cubic silicon [Fd$\bar{3}$m], silicon interstitial at the 90° Shockley partial, Burgers vector 1/6⟨112⟩, line along ⟨110⟩, glide plane (111), core structure: glide set, with the single-period reconstruction, one defect per 15.4 Å of line
functional: HSE06 on r2SCAN geometries
remark: not checked against measurements
equilibrium charge state q at the dislocation core for E$_F$ = E$_{VBM}$ + E$_g$/2: 0.00 e
most stable charge state in the bulk with the Fermi level at mid-gap: 2 e
core-site defect level (0/-1) above bulk E$_v$: 0.83 eV
charge transition level ε(+2/+1) in the bulk, relative to the VBM: 0.70 eV
charge transition level ε(+1/0) in the bulk, relative to the VBM: 0.76 eV
charge transition level ε(0/-1) in the bulk, relative to the VBM: 0.96 eV